Crystal & Symmetry & Theory & Result \\
\hline
rhombohedral LaY₂Al₉ & R-3m, rhombohedral & r²SCAN & formation enthalpy -0.44 eV/atom \\
melilite-type Ca₂Al₂GeO₇ & - & r²SCAN & magnetic moment per atom 0.00 μ_B/atom \\